First-principles data

gaseous SiMe2(iBu), name: isobutyldimethylsilicon by binary-encounter-Bethe (BEB) theory on G0W0 levels//ωB97X-D3(BJ) (remark: not checked against measurements) -> total electron-impact ionization cross section at 8 eV 0.115 Å², total electron-impact ionization cross section at 10 eV 0.493 Å², total electron-impact ionization cross section at 12 eV 1.17 Å², total electron-impact ionization cross section at 15 eV 3.46 Å², total electron-impact ionization cross section at 20 eV 8.77 Å², total electron-impact ionization cross section at 30 eV 16.1 Å²
gaseous Fe(PF3)2, name: bis(trifluorophosphine)iron by binary-encounter-Bethe (BEB) theory on G0W0 levels//ωB97X-D3(BJ) (remark: not checked against measurements) -> total electron-impact ionization cross section at 8 eV 0.0679 Å², total electron-impact ionization cross section at 10 eV 0.515 Å², total electron-impact ionization cross section at 12 eV 1.05 Å², total electron-impact ionization cross section at 15 eV 1.93 Å², total electron-impact ionization cross section at 20 eV 4.26 Å², total electron-impact ionization cross section at 30 eV 9.10 Å²
gaseous LaEt3, name: triethyllanthanum by binary-encounter-Bethe (BEB) theory on Hartree-Fock orbitals with an ωB97M-V threshold (remark: not checked against measurements) -> total electron-impact ionization cross section at 8 eV 0.280 Å², total electron-impact ionization cross section at 10 eV 1.77 Å², total electron-impact ionization cross section at 12 eV 3.19 Å², total electron-impact ionization cross section at 15 eV 5.63 Å², total electron-impact ionization cross section at 20 eV 10.7 Å², total electron-impact ionization cross section at 30 eV 17.6 Å²
gaseous IrCp(PF3), name: (cyclopentadienyl)(trifluorophosphine)iridium by binary-encounter-Bethe (BEB) theory on G0W0 levels//ωB97X-D3(BJ) (remark: not checked against measurements; a ground state's spin is unsure) -> total electron-impact ionization cross section at 8 eV 0.149 Å², total electron-impact ionization cross section at 10 eV 1.06 Å², total electron-impact ionization cross section at 12 eV 2.56 Å², total electron-impact ionization cross section at 15 eV 4.96 Å², total electron-impact ionization cross section at 20 eV 9.68 Å², total electron-impact ionization cross section at 30 eV 17.0 Å²
gaseous GeH2(NMe3), name: dihydrido(trimethylamine)germanium by binary-encounter-Bethe (BEB) theory on G0W0 levels//ωB97X-D3(BJ) (remark: not checked against measurements) -> total electron-impact ionization cross section at 8 eV 0.150 Å², total electron-impact ionization cross section at 10 eV 0.974 Å², total electron-impact ionization cross section at 12 eV 2.11 Å², total electron-impact ionization cross section at 15 eV 3.89 Å², total electron-impact ionization cross section at 20 eV 7.59 Å², total electron-impact ionization cross section at 30 eV 12.6 Å²
gaseous VH(NHMe)3, name: hydridotris(methylamido)vanadium by binary-encounter-Bethe (BEB) theory on Hartree-Fock orbitals with an ωB97M-V threshold (remark: not checked against measurements; its ionization threshold is unsure) -> total electron-impact ionization cross section at 8 eV 0.0429 Å², total electron-impact ionization cross section at 10 eV 0.246 Å², total electron-impact ionization cross section at 12 eV 1.04 Å², total electron-impact ionization cross section at 15 eV 2.76 Å², total electron-impact ionization cross section at 20 eV 6.77 Å², total electron-impact ionization cross section at 30 eV 12.8 Å²
gaseous La(NMe2)2(OH), name: bis(dimethylamido)(hydroxo)lanthanum by binary-encounter-Bethe (BEB) theory on Hartree-Fock orbitals with an ωB97M-V threshold (remark: not checked against measurements) -> total electron-impact ionization cross section at 8 eV 0.169 Å², total electron-impact ionization cross section at 10 eV 0.898 Å², total electron-impact ionization cross section at 12 eV 1.87 Å², total electron-impact ionization cross section at 15 eV 4.01 Å², total electron-impact ionization cross section at 20 eV 8.72 Å², total electron-impact ionization cross section at 30 eV 15.6 Å²
gaseous Cr(CO)5, name: pentacarbonylchromium by binary-encounter-Bethe (BEB) theory on G0W0 levels//ωB97X-D3(BJ) (remark: not checked against measurements) -> total electron-impact ionization cross section at 8 eV 0.00491 Å², total electron-impact ionization cross section at 10 eV 0.586 Å², total electron-impact ionization cross section at 12 eV 1.17 Å², total electron-impact ionization cross section at 15 eV 2.03 Å², total electron-impact ionization cross section at 20 eV 5.24 Å², total electron-impact ionization cross section at 30 eV 11.2 Å²
gaseous Zr(NMe2)(OH), name: (dimethylamido)(hydroxo)zirconium by binary-encounter-Bethe (BEB) theory on G0W0 levels//ωB97X-D3(BJ) (remark: not checked against measurements; a ground state's spin is unsure; spin-contaminated) -> total electron-impact ionization cross section at 8 eV 1.24 Å², total electron-impact ionization cross section at 10 eV 2.44 Å², total electron-impact ionization cross section at 12 eV 3.59 Å², total electron-impact ionization cross section at 15 eV 5.56 Å², total electron-impact ionization cross section at 20 eV 8.96 Å², total electron-impact ionization cross section at 30 eV 13.4 Å²
gaseous ZrCp, name: (cyclopentadienyl)zirconium by binary-encounter-Bethe (BEB) theory on G0W0 levels//ωB97X-D3(BJ) (remark: not checked against measurements; a ground state's spin is unsure) -> total electron-impact ionization cross section at 8 eV 2.16 Å², total electron-impact ionization cross section at 10 eV 4.00 Å², total electron-impact ionization cross section at 12 eV 5.81 Å², total electron-impact ionization cross section at 15 eV 8.44 Å², total electron-impact ionization cross section at 20 eV 12.3 Å², total electron-impact ionization cross section at 30 eV 17.1 Å²
gaseous HfF2, name: hafnium difluoride by binary-encounter-Bethe (BEB) theory on G0W0 levels//ωB97X-D3(BJ) (remark: not checked against measurements; the spin-orbit correction may lower a closed shell slightly too much) -> total electron-impact ionization cross section at 8 eV 0.0845 Å², total electron-impact ionization cross section at 10 eV 0.787 Å², total electron-impact ionization cross section at 12 eV 1.40 Å², total electron-impact ionization cross section at 15 eV 2.09 Å², total electron-impact ionization cross section at 20 eV 3.49 Å², total electron-impact ionization cross section at 30 eV 5.30 Å²
gaseous IrCp(C2H4), name: (cyclopentadienyl)(ethylene)iridium by binary-encounter-Bethe (BEB) theory on G0W0 levels//ωB97X-D3(BJ) (remark: not checked against measurements) -> total electron-impact ionization cross section at 8 eV 0.300 Å², total electron-impact ionization cross section at 10 eV 1.65 Å², total electron-impact ionization cross section at 12 eV 3.55 Å², total electron-impact ionization cross section at 15 eV 6.78 Å², total electron-impact ionization cross section at 20 eV 12.4 Å², total electron-impact ionization cross section at 30 eV 20.0 Å²